First-principles data

| compound | symmetry | method | result |
|---|---|---|---|
| brannerite-type MgV2O6 | C2/m | DFT-r2SCAN | first-neighbor distance r(V–O) 1.65 Å; first-neighbor distance r(Mg–O) 2.03 Å |
| tetragonal MnZn$_{2}$Al | P4/mmm | DFT-r2SCAN | first-neighbor distance r(Mn–Al) 2.67 Å; shortest Zn–Zn distance 2.67 Å |
| monoclinic CsTlCoCl$_{6}$ | C2 | r2SCAN+U+rVV10 | first-neighbor distance r(Co–Cl) 2.45 Å; first-neighbor distance r(Tl–Cl) 2.60 Å; first-neighbor distance r(Cs–Cl) 3.42 Å |
| tetragonal NiRh$_{4}$Al$_{5}$ | P4/mmm | DFT-r2SCAN | first-neighbor distance r(Ni–Al) 2.50 Å; first-neighbor distance r(Rh–Al) 2.57 Å |
| Sc2AlSnC | P4/mmm | DFT-r2SCAN | first-neighbor distance r(Al–C) 2.02 Å; first-neighbor distance r(Sc–C) 2.30 Å; first-neighbor distance r(Sc–Sn) 3.06 Å |
| rhombohedral SrZrSb$_{2}$ | R$\bar{3}$m | r2SCAN+rVV10 | first-neighbor distance r(Zr–Sb) 2.96 Å; first-neighbor distance r(Sr–Sb) 3.28 Å |
| trigonal Sc$_{3}$MgGa$_{2}$ | P$\bar{3}$m1 | DFT-r2SCAN | first-neighbor distance r(Sc–Ga) 2.83 Å; first-neighbor distance r(Sc–Mg) 2.97 Å |
| IrPdPt3 | P-1 | DFT-r2SCAN | first-neighbor distance r(Ir–Pt) 2.68 Å; first-neighbor distance r(Pd–Pt) 2.74 Å |
| orthorhombic NiCu$_{4}$Zn$_{3}$ | Immm | DFT-r2SCAN | first-neighbor distance r(Cu–Zn) 2.51 Å; first-neighbor distance r(Ni–Zn) 2.54 Å |
| cubic Th$_{6}$Mg$_{23}$ | Fm$\bar{3}$m | DFT-r2SCAN | shortest Mg–Mg distance 2.92 Å; first-neighbor distance r(Th–Mg) 3.46 Å |
| BaGaSbS4 | P21/m | r2SCAN+rVV10 | first-neighbor distance r(Ga–S) 2.20 Å; first-neighbor distance r(Sb–S) 2.47 Å; first-neighbor distance r(Ba–S) 3.05 Å |
| tetragonal Ti$_{4}$CuAu$_{3}$ | P4mm | DFT-r2SCAN | first-neighbor distance r(Ti–Au) 2.67 Å; first-neighbor distance r(Ti–Cu) 2.70 Å |
| Gd₃AgSnS₇ | No. 173 | DFT-r2SCAN | first-neighbor distance r(Sn–S) 2.38 Å; first-neighbor distance r(Ag–S) 2.48 Å; first-neighbor distance r(Gd–S) 2.76 Å |
| BaPbHgCl6 | P-31c | r2SCAN+rVV10 | first-neighbor distance r(Hg–Cl) 2.68 Å; first-neighbor distance r(Pb–Cl) 2.88 Å; first-neighbor distance r(Ba–Cl) 3.07 Å |
| trigonal HoAl$_{3}$Cl$_{12}$ | P3$_{1}$12 | r2SCAN+rVV10 | first-neighbor distance r(Al–Cl) 2.09 Å; first-neighbor distance r(Ho–Cl) 2.71 Å |
| monoclinic La$_{4}$Ga$_{2}$Ge$_{5}$ | P2/m | DFT-r2SCAN | shortest Ga–Ga distance 2.45 Å; first-neighbor distance r(Ga–Ge) 2.51 Å; shortest Ge–Ge distance 2.55 Å; first-neighbor distance r(La–Ge) 3.16 Å |
| monoclinic FrSeO$_{2}$F | P2$_{1}$/m | DFT-r2SCAN | first-neighbor distance r(Se–O) 1.64 Å; first-neighbor distance r(Se–F) 1.88 Å; first-neighbor distance r(Fr–O) 3.17 Å |
| rhombohedral K$_{3}$Li$_{3}$As$_{2}$ | R$\bar{3}$m | r2SCAN+rVV10 | first-neighbor distance r(Li–As) 2.47 Å; first-neighbor distance r(K–As) 3.30 Å; shortest K–K distance 3.69 Å |
| tetragonal Ca$_{2}$Ni$_{4}$As$_{3}$P | P$\bar{4}$m2 | DFT-r2SCAN | first-neighbor distance r(Ni–As) 2.31 Å; first-neighbor distance r(Ni–P) 2.31 Å; first-neighbor distance r(Ca–As) 3.10 Å |
| Ni3Zn2Sn2 | R3m | DFT-r2SCAN | first-neighbor distance r(Ni–Sn) 2.52 Å; first-neighbor distance r(Ni–Zn) 2.53 Å |
| CrFe2AlC | P4/mmm | DFT-r2SCAN | first-neighbor distance r(Fe–C) 1.90 Å; first-neighbor distance r(Cr–C) 1.93 Å; first-neighbor distance r(Cr–Al) 2.69 Å |
| Sc3GaO | C2/m | DFT-r2SCAN | first-neighbor distance r(Sc–O) 2.05 Å; first-neighbor distance r(Sc–Ga) 2.82 Å |
| monoclinic ZnIn$_{5}$Ga | C2/c | DFT-r2SCAN | first-neighbor distance r(Zn–Ga) 2.67 Å; first-neighbor distance r(Zn–In) 2.80 Å; first-neighbor distance r(In–Ga) 3.02 Å |
| monoclinic Rb$_{2}$CrPu$_{3}$O$_{12}$ | C2/m | DFT-r2SCAN | first-neighbor distance r(Pu–O) 1.90 Å; first-neighbor distance r(Cr–O) 1.91 Å; first-neighbor distance r(Rb–O) 3.24 Å |